First-principles data

## TlSe-type InGaTe2 (I4/mcm)
r²SCAN+rVV10 results
bulk modulus B_0: 25 GPa

## KLa12Ag3Ge4S28 (P3)
r²SCANh results
volume: 23.4 A^3/atom

## Cs1 Hf2 O12 P3 (R3̄c)
HSE results
theoretical bandgap energy: 7.11 eV

## Bi2Sb2Te3Se3 (R3m)
r²SCAN+D4 results
enthalpy of formation: -0.29 eV/atom